Simulation summary

crystal & space group & system & functional & remark & result \\
\hline
CH2 adsorbed on the Rh(211) surface precovered with 7.5 × 10^14 CH3/cm² & - & 1.07 nm² cell & r2SCAN+rVV10//rev-vdW-DF2 & the same calculation in rev-vdW-DF2 missed its lab check on clean surfaces; an adsorbed state may be short-lived; the slab's lower magnetic state isn't used & formation energy (reference species: CH4(g), H2(g)) 1.27 eV; E_ads − E_ads(clean surface), positive if weaker 0.75 eV \\
(CH3)2NNH2* dissociation to CH3N(CH3)NH* + H* at the (111) surface of platinum & - & - & harmonic transition-state theory on optB88-vdW//rev-vdW-DF2 & the same calculation in rev-vdW-DF2 missed its lab check on barriers & log10 k_f(200 °C) in s⁻¹ 3.6; log10 k_f(300 °C) in s⁻¹ 5.1; log10 k_f(400 °C) in s⁻¹ 6.1; log10 of the reverse rate coefficient in s⁻¹ per surface site at 300 °C, for unit coverages of the reacting species 6.0; log10 of the fraction of gas-phase collisions with the surface that lead to reaction at 300 °C 0.0 \\
a-GaZnO (Ga:Zn = 1:2) & - & O atom (of those within 4 Å) whose 1s level changes most at an O vacancy (charge +2) & HSE06 on r2SCAN geometries & such values missed their lab check; a learned potential made the glass; most sites include a lasting rearrangement of the glass & ¹⁷O C_Q magnitude (mean of the 6 sites with 1 Ga and 2 Zn neighbors) 5.16 MHz; ¹⁷O C_Q magnitude (mean of the 10 sites with 1 Ga and 3 Zn neighbors) 3.22 MHz \\
amorphous Ga-Zn oxide (Ga:Zn = 2:1) & - & O atom (bonded to 2 Ga and 1 Zn at 1.79 to 1.98 Å), defect-free, quenched sample 7 & r2SCAN with semicore states & such values missed their lab check; a learned potential made the glass & ¹⁷O quadrupolar coupling constant C_Q 5.78 MHz \\
wurtzite AlN & P63mc, #186 & pair made of Ge at the Al position and Zr at the Al position, in its lowest form at each charge & HSE06 hybrid DFT & not checked against measurements & ε(0/-1) − E_VBM at ΔV/V = -1.5% (hydrostatic) 4.484 eV; ε(0/-1) − E_VBM at ΔV/V = +1.5% (hydrostatic) 4.439 eV; Fermi level above E_V at which the stable charge state changes between 0 and -1, with -2% biaxial strain in the (001) plane 4.738 eV; Fermi level above E_V at which the stable charge state changes between 0 and -1, with +2% biaxial strain in the (001) plane 4.179 eV; ε(0/-1) − E_VBM for the lowest-energy orientation under [100] uniaxial stress at -1% strain 4.522 eV; ε(0/-1) − E_VBM for the lowest-energy orientation under [100] uniaxial stress at +1% strain 4.421 eV \\
β-Ga2O3 & C2/m, #12 & pair made of Be at the Ga position and Ca at the Ga position, charge -1, spin 1/2, on the Ga site with 4 O at a mean 1.84 Å and the Ga site with 6 O at a mean 2.00 Å, about C1 symmetry, nucleus: O with 3 Ga at 1.84 to 1.95 Å, 2.76 Å from the atom with the most spin & HSE06 hybrid DFT & - & p-orbital spin population in the atom's PAW sphere 0.016 electrons \\
third transition state in the aqueous cleavage of the Si-Ge bond of SiH(OH)2-GeH3 (a cluster model of SiGe) by OH⁻ with N(CH3)4⁺ & - & 3 further explicit waters, etchant at 1 mol/L, its parts already together, associative path; at this point: H transfer & ωB97M-V/SMD//B3LYP-D4 & - & IAO net charge q(Si) of the central atom 1.65 e; q_IAO(leaving Ge) -0.10 e \\
a-GaZnO (Ga:Zn = 5:1) & - & H atom (neighbours Ga at 1.58 Å (which has 3 O), Ga at 2.13 Å (4 O); nearest O at 2.35 and 2.74 Å) at an O vacancy holding one H (charge +1; as H on metal; the missing O was bonded to 3 Ga; nearest metals Ga at 1.9 Å, Ga at 2.0 Å, Ga at 2.1 Å, Ga at 3.0 Å and Ga at 3.5 Å) & HSE06 on r2SCAN geometries & such values missed their lab check, which had only other elements; a learned potential made the glass & NQCC C_Q for ²H 0.083 MHz; η (EFG) 0.17 \\